Simulation summary

compound  symmetry  case  theory  remark  result
haydeeite (MgH₆Cu₃O₆Cl₂)  -  P_O defect, 1 out of 18  DFT (PBEsol)  doubtful  substitution energy 3.9 eV
PtNi2  C2/m  (010) surface, 5.5 Å film  DFT (r2SCAN)  -  surface energy 2.3 J/m2